Calculated properties

Q: What does r²SCAN give for the (121) surface of strontium copper zinc selenide SrCu₂ZnSe₃ [No. 62] (remark: perhaps lowered by a distortion)?
A: The surface energy is 0.4 J m-2.

Q: What does r2SCAN+rVV10 give for the (001) surface of EuMgHg₁₀Se₄S₈ [No. 1]?
A: The surface energy is 0.4 J m-2.

Q: What does r²SCAN give for the (111) surface of strontium protactinium oxide Sr₂Pa₂O₇ [No. 227] (remark: may be polar)?
A: The surface energy is 1.0 J m-2.

Q: What does r²SCAN give for the (001) surface of powellite (calcium molybdate)?
A: The surface energy is 0.6 J m-2.

Task: estimate the r2SCAN+rVV10 result for the (551) surface of In₂SiF₆ [No. 225].
Answer: surface energy 0.2 J m-2

Q: What does r²SCAN give for the (202̄1) surface of sodium titanium nitride Na₃Ti₈N₁₂ [No. 164]?
A: The surface energy is 1.1 J m-2.

Task: estimate the r²SCAN result for the (210) surface of tetragonal tungsten bronze Ba₃Ta₅O₁₅.
Answer: surface energy 1.2 J m-2

Q: What does vdW-DF-cx give for the (101̄1) surface of silicon ditelluride [No. 164]?
A: The surface energy is 0.4 J m-2.

Task: estimate the r²SCAN result for the (101) surface of Ag2GaBSe4 [I-4].
Answer: surface energy 0.3 J m-2

Task: estimate the r²SCAN result for the (001) surface of Mg₅TeSe₃S [No. 4].
Answer: surface energy 0.5 J m-2

Task: estimate the r²SCAN result for the (100) surface of indium gallium nitride InGaN₂ [No. 115].
Answer: surface energy 1.7 J m-2

Q: What does r2SCAN+U give for the (001) surface of Cu₃Ge₂Nb₂O₁₂ [No. 12]?
A: The surface energy is 1.0 J m-2.